Computed values

Calculations on a two-dimensional (2D) nanosheet of Al5Ga3Te4Se4 with PBE+D3 (remark: doubtful) yield an E_vac − E_CBM of 3.81 eV.

With GGA-PBEsol, we obtain for a two-dimensional (2D) nanosheet of As2Sb2SeS3Te2 (remark: doubtful) an E_vac − E_CBM of 4.95 eV.

Calculations on a sheet of GeSe with HSE06 hybrid DFT yield an E_vac − E_CBM of 3.19 eV.

Calculations on a two-dimensional (2D) nanosheet of phosphorus triiodide (PI3) with HSE06 hybrid DFT yield an E_vac − E_CBM of 3.86 eV.